DFT results

When CsRbNaScF6 (space group F-43m) is calculated with DFT-HSE06, the theoretical E_g is 9.5 eV.
When Zn4TeO3 (space group P-43m) is calculated with MACE-MPA-0 (machine-learned potential), the atomic volume is 15 Å^3/atom.
When Bi substituting for Ti (site 1 of 2) in WTi3O8 (space group Cmmm) (1 in 6) is calculated with DFT-PBE, the unit-cell parameter a is 6.658 Å, the lattice constant b is 6.840 Å, the c-axis length is 6.129 Å, the avg. dopant–NN distance (6 neighbors) is 2.293 Å and the volume change per atom is 6.524 %.
We ran DFT-PBEsol on Mg2GeSnN4 (space group Pc) and found that its density is 4.786 g/cm³, its average nearest-neighbor distance is 1.966 Å, its unit-cell parameter a is 5.330 Å, its lattice constant b is 6.773 Å, its c-axis length is 5.689 Å and its β (conventional cell) is 90.02 °.
When ZrO2 (tetragonal, P42/nmc) is measured, the mean surface energy is 0.9 J/m² (nanostructure, surface enthalpy, nanocrystalline samples, area from XRD crystallite size, oxide melt solution calorimetry). We ran DFT-PBE on the tetragonal ZrO2(1 0 0) surface (t_film = 3.6 Å) and found that its E_surf is 0.8 J/m^2.
When CaMg2WO6 (space group P2_1/c) is calculated with MACE-MPA-0 (machine-learned potential), the polycrystalline transverse sound velocity is 3.578 km s⁻¹ and the Debye temperature from elastic constants is 517.8 K.
When Cu substituting for Li in AuLiGa (space group F-43m) (12.5% Cu) is calculated with DFT-PBEsol, the density of electronic states g(E) within roughly 0.4 eV on either side of the Fermi level is 0.410 states/eV per atom.
We ran DFT-r2SCAN on the anti-K2NiF4-type Ca4Bi2O(1 0 0) surface (t_film = 11.7 Å) (remark: doubtful: it includes the strain energy of another functional's geometry) and found that its E_surf is 1.0 J/m^2.
When a (10-10)-oriented slab of TiReSi (about 8 Å thick, orientation given in the ordered crystal's axes, with cobalt in place of the outermost rhenium) is calculated with r2SCAN+SOC, the work function Φ is 4.2 eV.
We ran DFT-PBEsol on the MgAg(10-10) surface (space group R-3m) (t_film = 5.2 Å) and found that its average nearest-neighbor distance is 2.744 Å, its geometric slab thickness excluding atomic radii is 4.333 Å and its smallest interatomic separation is 2.722 Å.
We ran PET-OMat-S (machine-learned potential) on the Sc2AlN3(0 0 1) surface (space group Immm) (t_film = 18.3 Å) and found that its E_surf is 2.5 J/m^2.
We ran DFT (LDA) on TiV3Al2C2 (space group P3m1) and found that its density of electronic states g(E) within roughly 0.4 eV on either side of the Fermi level is 0.506 states/eV per atom.
When CoCu (space group P-6m2) is calculated with DFT-PBE, the lowest zone-center optical phonon frequency (negative if imaginary) is 114.9 cm⁻¹.
We ran DFT-PBEsol on a Sb-on-W substitution in WMoS3Te (space group P3m1) (sublattice concentration 1/4) (remark: doubtful) and found that its M_tot per cell is 0.264 Bohr magnetons and its maximum local spin moment is 0.049 Bohr magnetons.
We ran DFT-PBE on the CaCd2P2(11-20) surface (space group P-3m1) (t_film = 4.3 Å) and found that its E_surf is 0.6 J/m^2.
When a nanosheet of Al4Te2SeS is calculated with PET-OMAD-S+D3(BJ) (machine-learned potential), the formation energy from the elements is -0.3 eV atom⁻¹.
We ran DFT-PBE on the L12 PtNi3(1 1 1) surface (t_film = 6.3 Å) and found that its work function Φ is 5.2 eV.
When the AgBiO2(0 1 0) surface (space group C2/m) (t_film = 7.1 Å) is calculated with DFT-HSE06, the IP is 5.6 eV.
When the NiAs-type NiBi(11-20) surface (t_film = 10.3 Å) is calculated with DFT-r2SCAN, the work function Φ is 4.3 eV.
When the Si3GeSn2(1 0 0) surface (space group Imm2) (H-terminated 8.2 Å slab) is calculated with DFT-PBE (remark: doubtful: it includes the strain energy of another functional's geometry), the γ (relative to bulk and molecular H2) is 0.229 J/m^2.
We ran HSE06@PBE on the (11-20) surface of HfSiC2 (space group P3m1) (6.7 Å film) and found that its IP is 4.1 eV.
When the CsCl-type NiMn(1 1 0) surface (t_film = 10.1 Å) is calculated with DFT-PBEsol, the total magnetic moment per atom is 2.2 μ_B/atom.
When SnGeSi2O8 (space group Pm) is calculated with PBEsol+D3(BJ), the formation energy from the elements is -2.2 eV atom⁻¹.
When Al substituting for Ge (site 2 of 2) in Pt2Ge (space group P31m) (1 in 9) is calculated with DFT-PBE, the unit-cell parameter a is 6.799 Å, the c-axis length is 3.557 Å, the avg. dopant–NN distance (9 neighbors) is 2.592 Å and the volume change per atom is -0.193 %.
When a neutral Mg vacancy (site 2 of 2) in Mg2TiGeO6 (space group R3) (calculated in a cell of 40 atoms) is calculated with DFT-PBE, the M_tot per cell is 2 Bohr magnetons and the maximum local spin moment is 0.311 Bohr magnetons.
We ran DFT-PBEsol on a Mn-on-Ag substitution in 3R-AgRhO2 (25% Mn doping) (remark: doubtful: the moment doesn't fit the electron count, so bands are partly filled on this k-mesh) and found that its M_tot per cell is 4.346 Bohr magnetons and its maximum local spin moment is 3.864 Bohr magnetons.
We ran BLYP on the AlPb(1 0 0) surface (space group C2/m) (t_film = 15.8 Å) (remark: doubtful: it includes the strain energy of another functional's geometry) and found that its E_surf is 0.1 J/m^2.
When a neutral Se vacancy (next to 3 Hf) in WHfS2Se2 (space group P3m1) (relative to the pure elements, supercell of 24 atoms) is calculated with MACE-MPA-0 (machine-learned potential) (remark: doubtful: it includes the strain energy of another functional's geometry), the formation energy is 2.0 eV.
When the InGaSb2(11-20) surface (space group P3m1) (t_film = 8.9 Å) is calculated with DFT-HSE06, the EA is 3.6 eV.
When Zn4SO3 (space group P-43m) is calculated with DFT-PBE, the Debye temperature from elastic constants is 379.5 K.
When a sheet of SnGeBi4Te8 (space group C2/m) (2 layers) is calculated with DFT (LDA), the IP is 5.1 eV.
We ran r2SCAN+D3(BJ) on BeCdSn2P4 (space group I-4) and found that its formation energy from the elements is -0.2 eV atom⁻¹.